SevenNet-l3i5 (machine-learned potential) run on TiNi7 in P-6m2 finished: elastic stiffness coefficient c44 = 56.45 GPa, ν_H = 0.349, speed of sound (longitudinal, polycrystalline) = 5.745 km/s, v_t (polycrystal) = 2.770 km/s, Debye temperature from elastic wave velocities = 414.8 K
SevenNet-l3i5 (machine-learned potential) run on MnRh2Cd4 in P4/mmm finished: elastic stiffness coefficient c44 = 40.81 GPa, maximum zone-centre phonon frequency ω_max of the modelled cell = 185.2 1/cm, ν_H = 0.388, speed of sound (longitudinal, polycrystalline) = 3.625 km/s, v_t (polycrystal) = 1.553 km/s, Debye temperature from elastic wave velocities = 195.6 K
DFT (PBEsol) run on K5PtAuO2 in P4/mmm finished: elastic stiffness coefficient c44 = 8.03 GPa, ν_H = 0.278, speed of sound (longitudinal, polycrystalline) = 3.180 km/s, v_t (polycrystal) = 1.764 km/s, Debye temperature from elastic wave velocities = 192.6 K
PET-OMAD-S (machine-learned potential) run on Ta2Ru5 in R-3m finished: elastic stiffness coefficient c44 = 28.65 GPa, ν_H = 0.390, speed of sound (longitudinal, polycrystalline) = 5.041 km/s, v_t (polycrystal) = 2.139 km/s, Debye temperature from elastic wave velocities = 294.6 K
PET-OMat-S (machine-learned potential) run on MoRuCoAl9 in R3 finished: elastic stiffness coefficient c44 = 69.95 GPa, ν_H = 0.388, speed of sound (longitudinal, polycrystalline) = 6.110 km/s, v_t (polycrystal) = 2.617 km/s, Debye temperature from elastic wave velocities = 359.4 K
hybrid DFT (HSE06) run on MoGe2 in P6222 finished: elastic stiffness coefficient c44 = 123.3 GPa, ν_H = 0.224, speed of sound (longitudinal, polycrystalline) = 6.322 km/s, v_t (polycrystal) = 3.771 km/s, Debye temperature from elastic wave velocities = 505.9 K
PET-OMat-S (machine-learned potential) run on Co8NiIr in P3m1 finished: elastic stiffness coefficient c44 = 84.01 GPa, ν_H = 0.263, speed of sound (longitudinal, polycrystalline) = 5.457 km/s, v_t (polycrystal) = 3.093 km/s, Debye temperature from elastic wave velocities = 455.2 K
SevenNet-l3i5 (machine-learned potential) run on ZrSiSe4 in I41/a finished: elastic stiffness coefficient c44 = 21.68 GPa, ν_H = 0.350, speed of sound (longitudinal, polycrystalline) = 4.714 km/s, v_t (polycrystal) = 2.262 km/s, Debye temperature from elastic wave velocities = 266.6 K
DFT (PBEsol) run on ordered GeS0.25Te0.75 in R3m finished: elastic stiffness coefficient c44 = 47.22 GPa, ν_H = 0.232, speed of sound (longitudinal, polycrystalline) = 3.807 km/s, v_t (polycrystal) = 2.249 km/s, Debye temperature from elastic wave velocities = 253.9 K
PET-OMat-S (machine-learned potential) run on Cr3NbZr2N6 in P3m1 finished: elastic stiffness coefficient c44 = 129.5 GPa, ν_H = 0.265, speed of sound (longitudinal, polycrystalline) = 7.235 km/s, v_t (polycrystal) = 4.090 km/s, Debye temperature from elastic wave velocities = 623.4 K
DFT (PBEsol) run on Pb3Ge3S2Se4 in P-3m1 finished: elastic stiffness coefficient c44 = 58.65 GPa, ν_H = 0.245, speed of sound (longitudinal, polycrystalline) = 3.973 km/s, v_t (polycrystal) = 2.309 km/s, Debye temperature from elastic wave velocities = 265.0 K
PET-OMAD-S (machine-learned potential) run on Cd4S2SeTe in P-4m2 finished: elastic stiffness coefficient c44 = 19.59 GPa, ν_H = 0.372, speed of sound (longitudinal, polycrystalline) = 3.649 km/s, v_t (polycrystal) = 1.648 km/s, Debye temperature from elastic wave velocities = 182.8 K
MACE-MPA-0 (machine-learned potential) run on Ca2Li4Zn3Ga in P-4m2 finished: elastic stiffness coefficient c44 = 15.32 GPa, ν_H = 0.336, speed of sound (longitudinal, polycrystalline) = 3.735 km/s, v_t (polycrystal) = 1.858 km/s, Debye temperature from elastic wave velocities = 226.1 K
PET-OMat-S (machine-learned potential) run on Ti8Mn3Ag in P4/mmm finished: elastic stiffness coefficient c44 = 22.64 GPa, ν_H = 0.369
PET-OMat-S (machine-learned potential) run on Li2MgCdN2 in R3m finished: elastic stiffness coefficient c44 = 76.62 GPa, ν_H = 0.262, speed of sound (longitudinal, polycrystalline) = 6.220 km/s, v_t (polycrystal) = 3.530 km/s, Debye temperature from elastic wave velocities = 514.6 K
SevenNet-l3i5 (machine-learned potential) run on YPdSb2 in P4/nmm finished: elastic stiffness coefficient c44 = 22.83 GPa, maximum zone-centre phonon frequency ω_max of the modelled cell = 164.3 1/cm, ν_H = 0.360, speed of sound (longitudinal, polycrystalline) = 3.641 km/s, v_t (polycrystal) = 1.703 km/s, Debye temperature from elastic wave velocities = 198.4 K
EAM (force field) run on MoAl3 in P63/mmc finished: elastic stiffness coefficient c44 = 13.30 GPa, ν_H = 0.345
PET-OMAD-S (machine-learned potential) run on LiGa2PSe2 in I-4m2 finished: elastic stiffness coefficient c44 = 17.52 GPa, ν_H = 0.308, speed of sound (longitudinal, polycrystalline) = 4.236 km/s, v_t (polycrystal) = 2.230 km/s, Debye temperature from elastic wave velocities = 265.5 K
GFN1-xTB (tight binding) run on In3PAs2 in P-3m1 finished: elastic stiffness coefficient c44 = 91.74 GPa, ν_H = 0.346, speed of sound (longitudinal, polycrystalline) = 4.277 km/s, v_t (polycrystal) = 2.075 km/s, Debye temperature from elastic wave velocities = 257.9 K
MACE-MPA-0 (machine-learned potential) run on Lu4Sn3PbO14 in R-3m finished: elastic stiffness coefficient c44 = 105.5 GPa, ν_H = 0.279, speed of sound (longitudinal, polycrystalline) = 6.004 km/s, v_t (polycrystal) = 3.325 km/s, Debye temperature from elastic wave velocities = 471.9 K
PET-OMat-S (machine-learned potential) run on MgCo6As4 in P-6m2 finished: elastic stiffness coefficient c44 = 69.91 GPa, ν_H = 0.314, speed of sound (longitudinal, polycrystalline) = 5.714 km/s, v_t (polycrystal) = 2.976 km/s, Debye temperature from elastic wave velocities = 422.1 K
SevenNet-0+D3(BJ) (machine-learned potential) run on TiP2O6F2 in P-3 finished: elastic stiffness coefficient c44 = 14.74 GPa, ν_H = 0.176
DFT (PBEsol) run on CaLaAuCd in F-43m finished: elastic stiffness coefficient c44 = 25.41 GPa, ν_H = 0.334, speed of sound (longitudinal, polycrystalline) = 3.306 km/s, v_t (polycrystal) = 1.651 km/s, Debye temperature from elastic wave velocities = 186.4 K
PET-MAD-S 1.6 (machine-learned potential) run on V8Ag in I4/mmm finished: elastic stiffness coefficient c44 = 46.99 GPa, ν_H = 0.360, speed of sound (longitudinal, polycrystalline) = 5.637 km/s, v_t (polycrystal) = 2.639 km/s, Debye temperature from elastic wave velocities = 368.6 K